Simulation summary

| Compound | Symmetry | Case | Method | Result |
|---|---|---|---|---|
| Ca2Zn7Ga | P-4m2, no. 115 | neutral zinc vacancy (site 1 of 5), 30-site supercell | HSE06 | density of states within about 0.4 eV of the Fermi level 0.357 states/eV per atom |
| Sc2HfS4 | Cmmm, no. 65 | neutral scandium vacancy, 28-site supercell | HISS | density of states within about 0.4 eV of the Fermi level 0.269 states/eV per atom |
| Ga3B5N7As | R3m, no. 160 | beryllium incorporated on the boron sublattice (site 3 of 5), 20% Be doping | rVV10 | density of states within about 0.4 eV of the Fermi level 0.185 states/eV per atom |
| TiMo4 | R-3m, no. 166 | - | PBEsol | density of states within about 0.4 eV of the Fermi level 0.590 states/eV per atom |
| Cs2IrClBr5 | I4mm, no. 107 | - | LDA | density of states within about 0.4 eV of the Fermi level 0.786 states/eV per atom; spin polarisation near the Fermi level -20.29 %; largest spin moment on one atom 0.514 μB |
| MgIr2In | Fm-3m, no. 225 | - | OFR2 | density of states within about 0.4 eV of the Fermi level 0.355 states/eV per atom |
| gamma-CuTi-type TiAg | - | scandium incorporated on the titanium sublattice, 1 out of 16 | PBEsol | density of states within about 0.4 eV of the Fermi level 0.572 states/eV per atom |
| Y2Ga6As3N5 | Amm2 | - | mBEEF | density of states within about 0.4 eV of the Fermi level 0.046 states/eV per atom |
| Mg4PdAg2Sn | R-3m | neutral Ag vacancy, 32-atom cell | HSE06 | density of states within about 0.4 eV of the Fermi level 0.249 states/eV per atom |
| La2MnAuN | P4/mmm, no. 123 | neutral nitrogen vacancy, 30-site supercell | PBEsol | density of states within about 0.4 eV of the Fermi level 0.867 states/eV per atom; spin polarisation near the Fermi level -21.83 %; net spin moment of the cell 8.621 μB; largest spin moment on one atom 2.728 μB |
| Zr5Ge4 | P6_3/mcm, no. 193 | - | HSE06 | density of states within about 0.4 eV of the Fermi level 0.393 states/eV per atom |
| HfPdSb | Pnma, no. 62 | - | r2SCAN | density of states within about 0.4 eV of the Fermi level 0.390 states/eV per atom |
| Sr3Zn3Al | P-1 | neutral Zn vacancy (next to 2 Zn), 28-atom cell | HSE12 | density of states within about 0.4 eV of the Fermi level 0.531 states/eV per atom |
| ZrIr2Cu | P4/mmm, no. 123 | - | rev-vdW-DF2 | density of states within about 0.4 eV of the Fermi level 0.707 states/eV per atom |
| WMo2VSe8 | Pmm2, no. 25 | neutral interstitial hydrogen, 24-site supercell | r2SCAN | density of states within about 0.4 eV of the Fermi level 0.232 states/eV per atom |
| TiV8Mo3 | P3m1, no. 156 | - | rev-vdW-DF2 | density of states within about 0.4 eV of the Fermi level 0.863 states/eV per atom |
| In8N3As5 | I-4m2 | Se substituting for As (site 1 of 2), 1 in 10 | r²SCAN+SOC | density of states within about 0.4 eV of the Fermi level 0.097 states/eV per atom |
| Mg2YPd5 | I4/mmm, no. 139 | cadmium incorporated on the magnesium sublattice, 1 out of 8 | optB88-vdW | density of states within about 0.4 eV of the Fermi level 0.341 states/eV per atom |
| rocksalt ScN | - | niobium incorporated on the scandium sublattice, 1 out of 16 | PBEsol | density of states within about 0.4 eV of the Fermi level 0.123 states/eV per atom |
| Ti3NbN | Pm-3m, no. 221 | - | PBEsol | density of states within about 0.4 eV of the Fermi level 0.682 states/eV per atom |
| L12 Ni3Ge | Pm-3m | - | WC | density of states within about 0.4 eV of the Fermi level 0.704 states/eV per atom |
| Ir4Cu | I4/m | Ag substituting for Cu, 1 in 8 | r²SCAN+SOC | density of states within about 0.4 eV of the Fermi level 0.899 states/eV per atom |
| full-Heusler ScNi2In | - | niobium incorporated on the scandium sublattice, 25% Nb doping | r2SCAN | density of states within about 0.4 eV of the Fermi level 0.662 states/eV per atom |
| Ag3Al5 | P-4m2, no. 115 | - | r2SCAN | density of states within about 0.4 eV of the Fermi level 0.351 states/eV per atom |